Simulation summary

* amorphous InGaZnO4, In atom (bonded to 6 O; 3.52 Å from the defect) at an O vacancy (charge +2; the missing O was bonded to 2 In, 1 Ga and 1 Zn; nearest metals Ga at 2.2 Å, Zn at 2.4 Å, In at 2.4 Å, In at 3.0 Å and Zn at 3.4 Å): HSE06 on r²SCAN geometries (remark: such values missed their lab check, which had only other elements; a learned potential made the glass) ¹¹⁵In C_Q -155 MHz